Simulation summary

tetragonal ScMn2Ge2 (space group I4/mmm, no. 139)
functional: r²SCAN
average net Bader charge per Sc atom: 1.57 e
average net Bader charge per Mn atom: 0.36 e
average net Bader charge per Ge atom: -1.14 e

trigonal YInSe3 (space group P3m1, no. 156)
functional: r2SCAN+rVV10
energy separation between the two highest valence bands: 0.00 eV

monoclinic Ru2Sb3P (space group Pm, no. 6)
functional: r²SCAN
average net Bader charge per Ru atom: -0.23 e
average net Bader charge per Sb atom: 0.23 e
average net Bader charge per P atom: -0.24 e

triclinic Fe3Zn2 (space group P-1, no. 2)
functional: r²SCAN
magnetic polarization J: 1.45 T
DOS spin polarization at E_F: -28 %

tetragonal La2Rh3IrSi4 (space group P-4m2, no. 115)
functional: r²SCAN
volume: 18 A^3/atom

CaHf4(PO4)6 (space group R-3)
functional: r²SCAN
hole effective mass m_h* in the (001) plane: 8.8 m_0
hole effective mass along the c axis: 38 m_0

tetragonal LiCa2FeN2 (space group P4_2/mnm, no. 136)
functional: r²SCAN
conduction-band effective mass: 1.10 m_0

rhombohedral Rh10As4P (space group R-3m, no. 166)
functional: r²SCAN
L*: 76
CIELAB red-green coordinate a*: -7
CIE b*: 7
C*: 10